Calculated properties

| Crystal | Symmetry | Case | Theory | Remark | Result |
|---|---|---|---|---|---|
| Y3ScHfZrO10 | Cm | - | DFT (r2SCAN) | - | density 5.119 g/cm³; mean distance to the nearest neighbour 2.101 Å; lattice constant a 11.01 Å; lattice constant b 4.060 Å; lattice constant c 10.76 Å; β of the conventional cell 90.71 ° |
| AlInGa6N8 | P1 | - | PBEsol+D3 | doubtful: it includes the strain energy of another functional's geometry | formation energy -0.8 eV/atom |
| orthorhombic BrIn₂P(100) | Pmn2₁ | 4.1 Å thick film | PBEsol+D3(BJ) | - | surface energy 0.4 J/m2 |
| In3GaP3As | Cm | Zn substituting for In (site 2 of 3), 1 in 12 | r2SCAN+D3(BJ) | - | substitution energy 0.8 eV |
| orthorhombic C₃Hf₂Ti(010) | Cmmm | 20.3 Å thick film | DFT (r2SCAN) | - | density of states within about 0.2 eV of the Fermi level 0.119 states/eV per atom |
| orthorhombic GeO₈Ru₂Ti | Immm | - | SevenNet-0 (machine-learned potential) | - | formation energy -1.6 eV/atom |
| orthorhombic GaIn₂Sb₃ | Imm2 | - | MACE-MPA-0 (machine-learned potential) | - | lowest optical phonon at the zone centre (negative if imaginary) 48.66 cm⁻¹ |
| cubic CaO₄S | F4̄3m | - | PBE0@PBE | - | calculated smallest direct gap 7.447 eV |